Calculated properties

* LiSr2InB4O10 (P21/c): r²SCAN quadrupole coupling size (In) 97.5 MHz, highest NQR line (In) 15.6 MHz
* Li4Ni3Fe3Sn2O16 (Cm): r²SCAN+U energy above hull 50 meV/atom, density 5.08 g/cm³, formation energy with spin-orbit coupling -1.611 eV/atom
* LaMgCuGa2 (I-4m2): r²SCAN electrons per atom (filled shells, Ga 4s) 1.3, band centre from the Fermi level (filled shells, Ga 4s) -6.31 eV, electrons per atom (filled shells, Ga 4p) 2.7, band centre from the Fermi level (filled shells, Ga 4p) -1.99 eV
* MnAu2 (I4/mmm): r²SCAN plasma frequency 6.85 eV, rms Fermi velocity 9.63 ×10⁵ m/s, resistivity times mean free path 11.2 ×10⁻¹⁶ Ω m², lowest plasma frequency 6.76 eV, highest plasma frequency 6.90 eV, resistivity times mean free path along best axis 10.9 ×10⁻¹⁶ Ω m²
* Sc5As2Se2 (Cmce): r²SCAN field gradient Vzz (As) -1.63 ×10²¹ V/m², field gradient's asymmetry (As) 0.00, quadrupole coupling size (As) 12.2 MHz, highest NQR line (As) 6.12 MHz, field gradient Vzz (Se) 2.00 ×10²¹ V/m², field gradient's asymmetry (Se) 0.48
* Nb2MnFe3 (R-3m): r²SCAN energy of formation -0.02 eV per atom
* MnFe (Pmmn): r²SCAN elastic constant (C11) 163 GPa, elastic constant (C12) 115 GPa, elastic constant (C13) 71.4 GPa, elastic constant (C22) 254 GPa, elastic constant (C23) 15.6 GPa, elastic constant (C33) 262 GPa
* Gd2RuPt (P4/mmm): r²SCAN mean Bader basin volume (Gd) 16.4 Å³, mean Bader basin volume (Ru) 24.3 Å³, mean Bader basin volume (Pt) 26.1 Å³
* Ba2PuO2(AsO4)2 (C2/m): r²SCAN shifted to the HSE06 gap refractive index at long wavelengths 1.77, electronic permittivity 3.15, refractive index at 589 nm 1.80, birefringence at long wavelengths 0.115, birefringence at 589 nm 0.110, Abbe number 35
* Hf5ZrN4 (C2/m): r²SCAN elastic constant (C44) 110 GPa, elastic constant (C55) 88.5 GPa, elastic constant (C66) 133 GPa, elastic constant (C15) -24.6 GPa, elastic constant (C25) 14.9 GPa, elastic constant (C35) 24.9 GPa
* Y3ONTe2 (Pnma): r²SCAN hole mass (along b) 0.16 m_e, hole mass (along a) 5.4 m_e, hole mass (along c) 6.7 m_e
* CsKPtBi2 (Pmma): r²SCAN+rVV10 mean Bader basin volume (Cs) 42.0 Å³, mean Bader basin volume (K) 22.1 Å³, mean Bader basin volume (Pt) 28.2 Å³, mean Bader basin volume (Bi) 46.2 Å³
* YAl4 (Imma): r²SCAN states at the Fermi level 0.26 per eV per atom
* LiFeF5 (C2/c): r²SCAN+U mean Bader basin volume (Li) 3.2 Å³, mean Bader basin volume (Fe) 6.4 Å³, mean Bader basin volume (F) 14.3 Å³
* Ca4LaTe5 (I4/mmm): r²SCAN+rVV10 reflectance (450 nm) 25 %, reflectance (550 nm) 19 %, reflectance (633 nm) 16 %, reflectance (650 nm) 15 %
* AgBiOF2 (Cmcm): r²SCAN field gradient Vzz (Ag) -16.3 ×10²¹ V/m², field gradient's asymmetry (Ag) 0.03, field gradient Vzz (Bi) 32.9 ×10²¹ V/m², field gradient's asymmetry (Bi) 0.10, quadrupole coupling size (Bi) 336 MHz, highest NQR line (Bi) 55.9 MHz